DFT results

Calculations on W on Mo(110)-supported pseudomorphic bilayer Ag (one adatom) with RPBE (remark: not checked against measurements; a lower site may have been missed; the adatom is metastable, as it's lower once it enters or rearranges the surface; it may sink or react before it hops; probably depends on the cell's size; the added element's arrangement is assumed) yield a hopping diffusion barrier in the easiest direction of 0.150 eV and a hopping diffusion barrier in the second easiest direction of 0.150 eV.
With RPBE, we obtain for a Ni adatom on Al(100) (remark: the same calculation in r2SCAN+rVV10 missed its lab check on barriers; the adatom is metastable, as it's lower once it enters or rearranges the surface) a hopping diffusion barrier in the easiest direction of 0.360 eV.
Calculations on a Ge adatom on Ir(100) with RPBE (remark: the same calculation in r2SCAN+rVV10 missed its lab check on barriers) yield a hopping diffusion barrier in the easiest direction of 0.782 eV and a barrier for exchange with a surface atom of 1.340 eV.
With RPBE, we obtain for a Pd adatom on Au(100) (remark: the same calculation in r2SCAN+rVV10 missed its lab check on barriers) a hopping diffusion barrier in the easiest direction of 0.783 eV and a barrier for exchange with a surface atom of 0.271 eV.